DFT results

IrCl3 adsorbed on Ir(111) precovered with 7.8 Cl per nm², 1.03 nm² cell by rev-vdW-DF2 (remark: the layer rearranges into a higher form than its reference, and a lower one may exist; an adsorbed state may be short-lived; the search may have missed a lower arrangement of the layer) -> nearest-neighbour distance from adsorbate Ir to surface Ir 2.57 Å, smallest bond length between Cl of the adsorbate and Ir of the surface 2.37 Å, d_max(Ir-Cl) within the adsorbate 2.33 Å